CsPuWO6 in #74; r²SCAN; hole mass (along b): 3.3 m_e; hole mass (along c): 3.6 m_e; hole mass (along a): 7.2 m_e
PbICl in #62; r2SCAN+rVV10; hole mass (along c): 1.4 m_e; hole mass (along b): 1.4 m_e; hole mass (along a): 3.3 m_e
CaRu2O6 in #62; r²SCAN; hole mass (along b): 2.5 m_e; hole mass (along a): 3.3 m_e; hole mass (along c): 8.1 m_e
C10H16O3 in #4; r2SCAN+rVV10; hole mass (at 11° from a): 49 m_e
Tl2Sc2PaS6 in #12; r2SCAN+rVV10; hole mass (along b): 17 m_e; hole mass (at 7° from a): 22 m_e; hole mass (at 7° from the normal to the ab plane): 47 m_e
RbCuI2Br6 in #2; r2SCAN+rVV10; hole mass (along [10−1]): 3.4 m_e; hole mass (at 3° from the normal to the ac plane): 4.9 m_e; hole mass (at 7° from [101]): 8.5 m_e
CeAg3F7 in Cm; r²SCAN; hole mass (along c): 5.9 m_e; hole mass (along b): 12 m_e
SrBiIn2O6 in #146; r²SCAN; hole mass (in the ab plane): 7.8 m_e; hole mass (along c): 7.0 m_e
C7H7AgO3S in #14; r2SCAN+rVV10; hole mass (along b): 4.5 m_e; hole mass (along c): 5.5 m_e
RbFeP2O7 in #14; r2SCAN+U; hole mass (at 7° from [101]): 4.7 m_e; hole mass (along b): 8.3 m_e; hole mass (at 13° from [10−1]): 9.8 m_e
Cs3Pb2MgBr9 in #164; r2SCAN+rVV10; hole mass (in the ab plane): 1.4 m_e; hole mass (along c): 0.80 m_e
TbAg(C2O4)(SO4)·H2O in #12; r2SCAN+rVV10; hole mass (along b): 1.9 m_e; hole mass (at 7° from c): 2.7 m_e; hole mass (at 7° from the normal to the bc plane): 13 m_e
NiSiSe3 in #12; r2SCAN+rVV10; hole mass (at 16° from a): 1.4 m_e; hole mass (along b): 7.9 m_e; hole mass (at 16° from the normal to the ab plane): 8.4 m_e
CoZrSbO6 in #102; r2SCAN+U; hole mass (in the ab plane): 1.9 m_e; hole mass (along c): 2.0 m_e
Ba3WN4 in #61; r²SCAN; hole mass (along c): 6.8 m_e; hole mass (along a): 9.9 m_e; hole mass (along b): 17 m_e
PuHCl4 in #2; r2SCAN+rVV10; hole mass (at 4° from c): 30 m_e
ThAgPO in P4/nmm; r²SCAN; hole mass (in the ab plane): 0.20 m_e; hole mass (along c): 0.61 m_e
Na2AgYF6 in #14; r²SCAN; hole mass (along a): 5.8 m_e; hole mass (along b): 6.4 m_e
InSbTe3 in #160; r2SCAN+rVV10; hole mass (in the ab plane): 0.37 m_e; hole mass (along c): 0.44 m_e
Ga2AlCrS6 in #15; r²SCAN; hole mass (at 4° from the normal to the bc plane): 0.58 m_e; hole mass (along b): 2.7 m_e; hole mass (at 4° from c): 3.8 m_e
MnH2Cl4 in #12; r2SCAN+U+rVV10; hole mass (along b): 0.61 m_e
C15H22N2 in #4; r2SCAN+rVV10; hole mass (along b): 10 m_e; hole mass (along c): 11 m_e
Cs3Hg2CdF9 in #164; r²SCAN; hole mass (in the ab plane): 1.0 m_e; hole mass (along c): 1.1 m_e
RbTl2RuF8 in #10; r²SCAN; hole mass (along b): 1.1 m_e; hole mass (at 16° from the normal to the bc plane): 4.1 m_e; hole mass (at 16° from c): 9.4 m_e